HSE06 with spin–orbit coupling run on Ga0.75Al0.25N/Ga0.9375In0.0625N heterostructure on Al0.75Ga0.25N(0001) finished: conduction band discontinuity ΔE_c (positive if higher in Ga0.9375In0.0625N) = -0.517 eV, computed energy gap of Ga0.75Al0.25N = 3.836 eV, computed energy gap of Ga0.9375In0.0625N = 3.001 eV
r2SCAN run on B in place of Si at the interface of Ti(0001) on 4H-SiC(0001), 3.05×10¹⁴ per cm² (remark: a lone dopant may differ; an idealized interface; this method failed its lab check on Si and Ge) finished: relative energy of the dopant on a bulk-like Si site in 4H-SiC, referenced to the main interface site = 2.04 eV, energy difference between the impurity on an Si site in the fifth atomic layer of 4H-SiC and at the main interface site, E_layer 5 − E_interface = 1.60 eV, E(Si site, 3rd atomic layer of 4H-SiC) − E(main interface site) = 1.18 eV, substitutional site energy at Si in the 4H-SiC atomic layer nearest the interface, measured from the main interface site = 0.00 eV
r²SCAN+rVV10 run on Ni(001) on C(001) (diamond structure) (remark: this method failed its lab check) finished: separation work = 3.85 J m-2, work of adhesion W_ad (at most 2γ_metal) = 3.85 J m-2, wetting angle θ = 71 ° [measured: Ni on C (graphite): work of adhesion = 2.63 J/m² (1823 K, liquid metal, contact angle)]
r²SCAN+rVV10 with HSE06 band edges run on Ima2 Sr2In2O5(100) with a Pm-3m BaZrO3(100) overlayer finished: valence band discontinuity ΔE_v (positive if higher in BaZrO3) = -2.79 eV, conduction band discontinuity ΔE_c (positive if higher in BaZrO3) = -0.41 eV
r²SCAN+rVV10 run on Fm-3m Rh(111) on R-3m Sb2Te3(0001) finished: minimum interfacial distance = 2.49 Å, dipole-induced potential shift at the interface = 0.59 eV
r²SCAN+rVV10 run on Pnma Sr3SiO(100) grown on F-43m CdS(110) finished: ideal work of separation (W_sep) = 1.48 J m-2, minimum interfacial distance = 2.49 Å, dipole-induced potential shift at the interface = -2.81 eV
HSE06 with spin–orbit coupling run on In0.375Al0.25Ga0.375N/Al0.6875In0.3125N heterostructure on In0.25Ga0.75N(0001) finished: conduction band discontinuity ΔE_c (positive if higher in Al0.6875In0.3125N) = 0.479 eV, computed energy gap of In0.375Al0.25Ga0.375N = 2.325 eV, computed energy gap of Al0.6875In0.3125N = 2.962 eV
r²SCAN+rVV10 run on R-3m PtCoO2(01-12) grown on C2/m TaAs2(100) finished: ideal work of separation (W_sep) = 2.44 J m-2, minimum interfacial distance = 1.99 Å, work function difference (PtCoO2 minus TaAs2) = -0.04 eV